First-principles data

compound & space group & measured & method & remark & formation energy from the elements [eV per atom] \\
\hline
chalcopyrite ZnGeP2 & I-42d & formation enthalpy = -96.7 kJ/mol, or -0.251 eV/atom & optB86b-vdW & doubtful: it includes the strain energy of another functional's geometry & -0.21 \\